Computed values

orthorhombic NbWGe$_2$Si$_2$ (space group Cmmm, No. 65); PET-OMat-S (machine-learned potential); formation energy -0.22 eV per atom
Ga2CO (space group R3m); MACE-MPA-0 (machine-learned potential); mean atomic volume 12.6 Å³ per atom
hexagonal TiMoSe$_4$ (space group P$\bar{6}$m2, No. 187); DFT-LDA (remark: doubtful: it includes the strain energy of another functional's geometry); formation energy -0.85 eV per atom
Sb$_2$Se$_2$Te, 2D form, parallel bilayer, Se-on-Se stacking; PBE+D3(BJ) (remark: doubtful); E$_{vac}$ − E$_{CBM}$ 4.21 eV
Ti2SiPb (space group Pmmm); DFT-LDA (remark: doubtful: the cell's symmetry or starting geometry may have kept it from a lower structure); mean atomic volume 16.9 Å³ per atom
Fe2NiPtB4 (space group Pm, monoclinic), 1/1 SL; DFT (PBE) (remark: doubtful: it includes the strain energy of another functional's geometry); formation energy -0.18 eV per atom
orthorhombic HfSiO$_4$ (space group Cmmm, No. 65); DFT (PBEsol); m$_e$* 0.51 m₀
NbSSe, 2D form, parallel bilayer, Se-on-Nb stacking; PBE+D3(BJ) (remark: doubtful); workfunction 5.87 eV